DFT results

When Au₂AgCu₂Pd₂ in C2/m is calculated with r2SCAN, the unscreened plasma energy of free electrons is 5.99 eV, the least unscreened plasma energy over polarisations is 5.46 eV, the plasmonic quality −ε1/ε2 at 633 nm is 0.57, the sunlight absorbed by an opaque piece is 32 %, the daylight through a 10 nm film is 32 % and the width of hyperbolic range is 0.00 eV.

We ran r2SCAN on NbCoPd in Cmcm and found that its unscreened plasma energy of free electrons is 3.45 eV, its least unscreened plasma energy over polarisations is 3.07 eV, its lowest plasmon is 12.06 eV, its sunlight absorbed by an opaque piece is 42 %, its daylight through a 10 nm film is 14 % and its width of hyperbolic range is 0.00 eV.

We ran r2SCAN on AlTa₂Ti in P4/mmm and found that its unscreened plasma energy of free electrons is 4.03 eV, its least unscreened plasma energy over polarisations is 3.63 eV, its lowest plasmon is 19.22 eV, its plasmonic quality −ε1/ε2 at 633 nm is 0.09, its sunlight absorbed by an opaque piece is 40 % and its daylight through a 10 nm film is 21 %.

We ran r2SCAN on Zn₅Cu₄La₂ in Fmmm and found that its unscreened plasma energy of free electrons is 4.04 eV, its least unscreened plasma energy over polarisations is 3.55 eV, its lowest plasmon is 12.30 eV, its plasmonic quality −ε1/ε2 at 633 nm is 0.30, its sunlight absorbed by an opaque piece is 37 % and its daylight through a 10 nm film is 27 %.

When Sc4RhPd2 in R-3m is calculated with r2SCAN, the unscreened plasma energy of free electrons is 3.54 eV, the least unscreened plasma energy over polarisations is 3.33 eV, the lowest plasmon is 11.48 eV, the plasmonic quality −ε1/ε2 at 633 nm is 0.22, the sunlight absorbed by an opaque piece is 45 % and the daylight through a 10 nm film is 38 %.

When RhNi₂Co in I4/mmm is calculated with r2SCAN, the unscreened plasma energy of free electrons is 6.52 eV, the least unscreened plasma energy over polarisations is 6.25 eV, the plasmonic quality −ε1/ε2 at 633 nm is 0.35, the sunlight absorbed by an opaque piece is 29 %, the daylight through a 10 nm film is 14 % and the width of hyperbolic range is 0.00 eV.

When Pt₃RuSc₂Si₄ in P4̄m2 is calculated with r2SCAN, the unscreened plasma energy of free electrons is 3.87 eV, the least unscreened plasma energy over polarisations is 2.54 eV, the lowest plasmon is 19.81 eV, the sunlight absorbed by an opaque piece is 46 %, the daylight through a 10 nm film is 24 % and the width of hyperbolic range is 0.00 eV.

When MgPd5Au6 in Immm is calculated with r2SCAN, the unscreened plasma energy of free electrons is 5.53 eV, the least unscreened plasma energy over polarisations is 5.09 eV, the plasmonic quality −ε1/ε2 at 633 nm is 0.42, the sunlight absorbed by an opaque piece is 35 %, the daylight through a 10 nm film is 29 % and the width of hyperbolic range is 0.00 eV.

When La₄CaS₅ in I4/m is calculated with r²SCAN+rVV10, the unscreened plasma energy of free electrons is 4.40 eV, the least unscreened plasma energy over polarisations is 4.10 eV, the lowest plasmon is 2.14 eV, the width of clear window above plasmon is 0.00 eV, the plasmonic quality −ε1/ε2 at 633 nm is 0.98 and the sunlight absorbed by an opaque piece is 42 %.

When PdLa₅ in Cmmm is calculated with r2SCAN, the unscreened plasma energy of free electrons is 3.28 eV, the least unscreened plasma energy over polarisations is 3.05 eV, the lowest plasmon is 9.28 eV, the plasmonic quality −ε1/ε2 at 633 nm is 0.60, the sunlight absorbed by an opaque piece is 30 % and the daylight through a 10 nm film is 24 %.

We ran r2SCAN on Rh₄Mn₃Hf in Im3̄m and found that its unscreened plasma energy of free electrons is 4.33 eV, its lowest plasmon is 22.42 eV, its plasmonic quality −ε1/ε2 at 633 nm is 0.02, its sunlight absorbed by an opaque piece is 44 %, its daylight through a 10 nm film is 27 % and its mean interband ε2 from 800 to 2500 nm is 27.

When Fe3Pt in Cmcm is calculated with r2SCAN, the unscreened plasma energy of free electrons is 5.76 eV, the least unscreened plasma energy over polarisations is 5.69 eV, the plasmonic quality −ε1/ε2 at 633 nm is 0.32, the sunlight absorbed by an opaque piece is 34 %, the daylight through a 10 nm film is 25 % and the width of hyperbolic range is 0.00 eV.

We ran r2SCAN on AlAuSc₂ in P4/mmm and found that its unscreened plasma energy of free electrons is 4.22 eV, its least unscreened plasma energy over polarisations is 3.97 eV, its lowest plasmon is 12.80 eV, its plasmonic quality −ε1/ε2 at 633 nm is 0.18, its sunlight absorbed by an opaque piece is 44 % and its daylight through a 10 nm film is 30 %.

We ran r²SCAN+rVV10 on CoSeI in Pmmn and found that its unscreened plasma energy of free electrons is 2.02 eV, its least unscreened plasma energy over polarisations is 0.74 eV, its lowest plasmon is 19.44 eV, its sunlight absorbed by an opaque piece is 60 %, its daylight through a 10 nm film is 38 % and its width of hyperbolic range is 0.09 eV.

We ran r2SCAN on PdPt9Al2 in P4/mmm and found that its unscreened plasma energy of free electrons is 4.31 eV, its least unscreened plasma energy over polarisations is 3.67 eV, its lowest plasmon is 21.62 eV, its plasmonic quality −ε1/ε2 at 633 nm is 0.34, its sunlight absorbed by an opaque piece is 31 % and its daylight through a 10 nm film is 18 %.

We ran r2SCAN on Ru₅WV₂ in Pbam and found that its unscreened plasma energy of free electrons is 3.11 eV, its least unscreened plasma energy over polarisations is 2.94 eV, its lowest plasmon is 11.15 eV, its sunlight absorbed by an opaque piece is 36 %, its daylight through a 10 nm film is 7 % and its width of hyperbolic range is 0.00 eV.

We ran r2SCAN on In₂Pd₂La in I4/mmm and found that its unscreened plasma energy of free electrons is 5.43 eV, its least unscreened plasma energy over polarisations is 3.83 eV, its lowest plasmon is 11.23 eV, its plasmonic quality −ε1/ε2 at 633 nm is 0.70, its sunlight absorbed by an opaque piece is 35 % and its daylight through a 10 nm film is 42 %.

We ran r2SCAN on AlCu₂La in P6₃/mmc and found that its unscreened plasma energy of free electrons is 4.17 eV, its least unscreened plasma energy over polarisations is 3.16 eV, its lowest plasmon is 12.35 eV, its plasmonic quality −ε1/ε2 at 633 nm is 0.72, its sunlight absorbed by an opaque piece is 37 % and its daylight through a 10 nm film is 36 %.

We ran r2SCAN on SnScSr₂O₆ in Fm3̄m and found that its unscreened plasma energy of free electrons is 1.87 eV, its lowest plasmon is 1.25 eV, its width of clear window above plasmon is 4.87 eV, its sunlight absorbed by an opaque piece is 79 %, its daylight through a 10 nm film is 98 % and its mean interband ε2 from 800 to 2500 nm is 1.3.

We ran r2SCAN on SrLaMg4 in F-43m and found that its unscreened plasma energy of free electrons is 3.01 eV, its lowest plasmon is 10.00 eV, its plasmonic quality −ε1/ε2 at 633 nm is 1.4, its sunlight absorbed by an opaque piece is 30 %, its daylight through a 10 nm film is 46 % and its mean interband ε2 from 800 to 2500 nm is 55.

When Al₄Au₃La₂Sb in P4̄m2 is calculated with r2SCAN, the unscreened plasma energy of free electrons is 4.04 eV, the least unscreened plasma energy over polarisations is 2.97 eV, the lowest plasmon is 12.91 eV, the sunlight absorbed by an opaque piece is 41 %, the daylight through a 10 nm film is 22 % and the width of hyperbolic range is 0.00 eV.

We ran r2SCAN on HfPd14Cu in P4/mmm and found that its unscreened plasma energy of free electrons is 4.59 eV, its least unscreened plasma energy over polarisations is 4.01 eV, its lowest plasmon is 8.25 eV, its plasmonic quality −ε1/ε2 at 633 nm is 0.68, its sunlight absorbed by an opaque piece is 31 % and its daylight through a 10 nm film is 25 %.

When SnGa₂Mg₃ in P4/mmm is calculated with r2SCAN, the unscreened plasma energy of free electrons is 9.68 eV, the least unscreened plasma energy over polarisations is 8.30 eV, the lowest plasmon is 13.01 eV, the plasmonic quality −ε1/ε2 at 633 nm is 0.68, the sunlight absorbed by an opaque piece is 16 % and the daylight through a 10 nm film is 21 %.

We ran r2SCAN on In₂Au₆Ti in C2/m and found that its unscreened plasma energy of free electrons is 4.36 eV, its least unscreened plasma energy over polarisations is 3.91 eV, its lowest plasmon is 10.71 eV, its plasmonic quality −ε1/ε2 at 633 nm is 0.30, its sunlight absorbed by an opaque piece is 36 % and its daylight through a 10 nm film is 17 %.